Computed values

formula	symmetry	case	method	remark	result
amorphous SiOₓ with x = 1.5 (modelled as Si44O66)	-	reaction Si-Si + NH3 → Si-NH2 + H-Si of one molecule with one Si-Si bond, at one 2.29 Å bond picked as typical, with the attacked Si bonded to 2 O and 2 Si, and the leaving Si to 1 O and 3 Si at angles of 101°, 104° and 110° to the bond, in the product	r²SCAN+rVV10	the glass is a bond-switching model	q_Bader(attacked Si) 2.20 e; AIM charge on the departing silicon atom 1.86 e; Bader charge of the molecule-derived N -1.62 e; Bader effective charge of the H atom that undergoes transfer -0.66 e
4H-SiC	P63mc	interstitial H next to interstitial N, 4H polytype, charge 0, Cs symmetry, local vibrational mode: the 3rd highest of 8, mainly a stretch of C-N	PBEsol at r²SCAN's lattice	-	mode frequency (harmonic) 1284 cm^-1
gas-phase dissociative ionization e⁻ + VO(OiPr) → V(OiPr) + O⁺ + 2 e⁻	-	-	r²SCAN-D4//ωB97X-D3(BJ)	not checked against measurements	0 K thermochemical threshold energy 20.15 eV
V_O in a-InGaZnO4 (cooling rate 270 K/ps)	-	168-atom cell, configuration 8	r²SCAN + transition-state theory	a learned potential made the glass; not checked against measurements; corrected for the glass's own relaxation	log10 of the defect diffusion coefficient in cm²/s at 100 °C, with the Fermi level at the CBM and trapping at charge 0 -18.8; log10 of the defect diffusion coefficient in cm²/s at 200 °C, with the Fermi level at the CBM and trapping at charge 0 -15.2; log10 of the defect diffusion coefficient in cm²/s at 300 °C, with the Fermi level at the CBM and trapping at charge 0 -12.9; log10 of the defect diffusion coefficient in cm²/s at 400 °C, with the Fermi level at the CBM and trapping at charge 0 -11.3
surface reaction CH2C(C)C* + O* ⟶ CHC(C)C* + OH* on the Ru(10-15) slab	-	-	optB88-vdW//rev-vdW-DF2	not checked against measurements	reaction energy at infinite separation of the adsorbed species 1.07 eV
gas-phase reaction PF5 → PF4 + F	-	-	a collision-limit estimate on PBE0-D3(BJ)	not checked against measurements	log10 of an upper bound on the high-pressure rate constant in s⁻¹ at 200 °C -39.2; log10 of an upper bound on the high-pressure rate constant in s⁻¹ at 300 °C -29.2; log10 of an upper bound on the high-pressure rate constant in s⁻¹ at 400 °C -22.1
the reaction SiHBr2* → SiBr2* + H* on Si/Ti-terminated C54-TiSi2(131) (axes a < b < c)	-	-	harmonic transition-state theory on RPBE//rev-vdW-DF2	a reactant or product has no intact minimum	log₁₀ of the forward rate constant kf (s⁻¹) at 200 °C 6.9; log₁₀ of the forward rate constant kf (s⁻¹) at 300 °C 8.0; log₁₀ of the forward rate constant kf (s⁻¹) at 400 °C 8.7
gas-phase reaction GeH2F2⁻ → GeHF2⁻ + H	-	-	ωB97M-V//ωB97X-D3(BJ)	not checked against measurements	energy change on dissociation at 0 K 1.00 eV
amorphous Al2O3 with 7.2 OH per nm²	-	(cyclopentadienyl)indium adsorbed, 1.11 nm² cell	HSE06-D3(BJ)//r²SCAN+rVV10	not checked against measurements; one patch of a glass that a learned potential made; the adsorbed molecule has a nearly broken bond; the slab has a lower form	energy of molecular adsorption, with negative values meaning bound -0.98 eV
β-Si3N4(0001), surface coverage 6.0 NH2 nm⁻² and 6.0 NH nm⁻²	-	reaction N-MoCl4* + N2H4 → N-MoCl3(NHNH2)* + HCl (co-reactant's ligand exchange; following N-H* + MoCl5 → N-MoCl4* + HCl; the grafted Mo is bonded to one N of the surface; one surface proton has also moved), 1.50 nm² surface cell	ωB97M-V//r²SCAN+rVV10	not checked against measurements	reactant adsorption energy (negative if bound) -0.99 eV; E(separated products) − E(separated reactants) 0.58 eV; reaction energy at the most stable site found, from separated reactants to separated products 0.54 eV; reaction energy from separated reactants to adsorbed products, before desorption 0.23 eV; energy of desorption of the gaseous product 0.35 eV
bare Al(111) following chlorine adsorption, 10.9 × 10¹⁴ cm⁻² Cl added	-	removal of one surface atom as AlCl(g), 0.83 nm² surface cell	r²SCAN+rVV10	not checked against measurements; a rebuilt layer, which a real surface needn't reach; an upper bound	removal energy at the easiest site found, with any ligands taken from the surface 2.43 eV
Ag at the Σ17(410)[001] STGB in fcc Cu	-	0.79 nm² per solute atom	r2SCAN meta-GGA	not checked against measurements	segregation energy to the free surface, referenced to a substitutional solute in bulk Cu, without solute migration to another surface site after cleavage (negative favours segregation) -0.72 eV